- Ir2ZnGa [I4/mmm]: r2SCAN density of states within about 0.4 eV of the Fermi level 0.258 states/eV per atom
- ordered Sr0.5Ca0.5Cl [R-3m]: HSE06 bulk modulus 24 GPa
- Ag4In [I4/m]: r2SCAN+D4 volume 17.9 Å³ per atom
- K2S2O5 [P2_1/m]: SCAN0 calculated smallest direct gap 5.912 eV
- NbNiGe [I4/mmm]: HSE06 (remark: doubtful: it includes the strain energy of another functional's geometry) energy relative to the P4/nmm structure 5.24 meV/atom
- Hf2Zr2P [P-3m1]: r2SCAN (remark: without LO-TO splitting) top optical phonon 377 cm⁻¹
- ordered Cd0.8Zn0.2Se [R-3m]: PBEsol density of states within about 0.2 eV of the Fermi level 0.319 states/eV per atom
- MgZrAuAg [F-43m]: r2SCAN lattice constant a 6.695 Å, density 9.305 g/cm³, mean distance to the nearest neighbour 2.899 Å
- Ca2PdPt [Fm-3m]: LDA calculated band gap 0.00 eV
- Sn3S4Se2 [C2/m]: HSE06+D3(BJ) volume 22.9 Å³ per atom
- Hf2TiSeS5 [P1]: optB86b-vdW (remark: doubtful: it includes the strain energy of another functional's geometry) energy of mixing from Hf2TiSe6 and Hf2TiS6 in the R-3 structure 0.813 meV/atom
- TaSi2 [P4/nmm]: mBEEF energy of formation -0.24 eV per atom [lab value: TaSi2 (P6222): formation enthalpy -116 kJ/mol (298.15 K)]
- Zn2CuAs [Fm-3m]: PET-OMat-S (machine-learned potential) energy of formation 0.18 eV per atom
- Mg6ZnO7 [I4/mmm], biaxial ε∥ = +0.8%, (110) plane: PBEsol lowest optical phonon at the zone centre (negative if imaginary) 107.3 cm⁻¹, mean lattice thermal conductivity at 300 K 18.80 W/(m K), lattice thermal conductivity across the c axis at 300 K 22.19 W/(m K), mean lattice thermal conductivity at 300 K with a single isotope of each element 19.70 W/(m K)
- La2YScO6 [P1]: LDA (remark: doubtful: it includes the strain energy of another functional's geometry) energy of mixing from Y3ScO6 and La3ScO6 in the R-3 structure 12.44 meV/atom
- MgCoMn3O8 [P63mc]: r2SCAN (remark: not the ground state) shear modulus (Hill average) 76.90 GPa, Young's modulus (Hill average) 200.1 GPa, elastic constant C11 345.7 GPa, elastic constant C12 131.4 GPa, elastic constant C13 101.4 GPa, elastic constant C33 208.2 GPa
- Sn3Ge5 [Pmm2]: SevenNet-l3i5 (machine-learned potential) volume 27.8 Å³ per atom
- Li3CoO4 [Cmmm]: HISS (remark: not the ground state) calculated band gap 1.79 eV
- BaTiN2 [I-42d], at 20 GPa: PBEsol+DMFT calculated band gap 2.67 eV
- MoPtAl2 [P4/mmm], -3% biaxial strain in the (001) plane: r2SCAN (remark: without LO-TO splitting) top optical phonon 364 cm⁻¹
- NbSi5C6 [P3m1]: mTASK density of states within about 0.4 eV of the Fermi level 0.182 states/eV per atom
- KHgInBr6 [P312]: PBEsol bulk modulus 13 GPa
- CdMgZnTe3 [Cm]: LDA (remark: doubtful: it includes the strain energy of another functional's geometry) energy of mixing from CdZn2Te3 and CdMg2Te3 in the Imm2 structure 7.593 meV/atom
- RbN3 [I4/mcm], on the lattice of CsN3: HSE06 calculated band gap 5.18 eV